- Cu2In2S3Te (space group C2), (110) facet: r²SCAN+rVV10 surface formation energy 0.57 J/m2